Calculated properties

Na2LaSbS4 (space group Imma) was studied in r²SCAN, where its electron effective mass along [100] equals 0.21 m0, its electron m* (∥ c) equals 0.74 m0 and its electron effective mass along the b axis equals 0.87 m0.
CsLiZnTe2 (space group I-4m2) was studied in r2SCAN+rVV10, where its ab-plane effective electron mass equals 0.21 m0 and its electron m* (∥ c) equals 0.32 m0.
CdI2-type MgI2 (space group P-3m1) was studied in r2SCAN+rVV10, where its ab-plane effective electron mass equals 0.40 m0 and its electron m* (∥ c) equals 1.4 m0.
C₁₅H₁₄Cl₂N₂O₂ (space group P-1) was studied in r2SCAN+rVV10, where its electron eff. mass (11° off the (100) normal) equals 1.5 m0, its electron effective mass m_e* (24° off the b-axis) equals 4.3 m0 and its electron effective mass m_e* at 15° to [01−1] equals 6.2 m0.